Calculated properties

Ce4Ni3N7 [Immm], (001) surface by r2SCAN meta-GGA (remark: on (001), next to Ce and N) => E_FS(H₂ dissociation, adjacent fragments, r²SCAN) 0.39 eV
HfNi₁₅Cu₁₄H₁₆ [P4, no. 75], (001) facet by r2SCAN meta-GGA (remark: on the HfNi4H5 side of (001), next to Hf and Ni) => E_FS(H₂ dissociation, adjacent fragments, r²SCAN) -0.25 eV